## the reaction CH2C(CH2)N* → CH2C(CH)N* + H* on Si-terminated TaSi2(10-12)
harmonic transition-state theory on RPBE//rev-vdW-DF2 results
remark: the surface itself rearranges
log10 of the forward rate coefficient in s⁻¹ at 200 °C: 2.9
log10 of the forward rate coefficient in s⁻¹ at 300 °C: 4.7
log10 of the forward rate coefficient in s⁻¹ at 400 °C: 6.0
lg(k_rev/s⁻¹) at 300 °C, site-normalised, unit coverages: 7.2

## amorphous In-Ga-Zn oxide (In:Ga:Zn = 2:1:3), O atom (bonded to 2 In, 1 Ga and 1 Zn; 3.85 Å from the defect) at an O vacancy (charge 0; the missing O was bonded to 1 In, 1 Ga and 2 Zn; nearest metals Zn at 1.7 Å, In at 1.7 Å, Ga at 2.0 Å, Zn at 2.4 Å and Zn at 3.5 Å)
HSE06 on r2SCAN geometries results
remark: such values missed their lab check; a learned potential made the glass; it may ionize in a larger cell; includes a lasting rearrangement of the glass
¹⁷O NMR quadrupolar coupling parameter C_Q: 0.59 MHz

## electron-impact cracking of ZrCl2Br2 gas to ZrCl2Br⁺ + Br + 2e⁻
ωB97M-V//ωB97X-D3(BJ) results
remark: not checked against measurements
0 K thermochemical limit for the reaction: 11.92 eV

## TiHN on N/Ti-terminated TiN(100)
rev-vdW-DF2 results
smallest bond length between Ti of the adsorbate and N of the surface: 1.95 angstrom
nearest-neighbour distance from adsorbate Ti to surface Ti: 2.75 angstrom
smallest bond length between H of the adsorbate and Ti of the surface: 1.95 angstrom
smallest bond length between N of the adsorbate and Ti of the surface: 1.92 angstrom
titanium–hydrogen bond length in the adsorbate: 1.83 angstrom
titanium–nitrogen bond length in the adsorbate: 1.71 angstrom